Simulation summary

DFT-HSE06 gives Li2Ni2TeO6 [C2/m] (remark: not the ground state) a magnetic moment per atom of 0.36 μ_B/atom.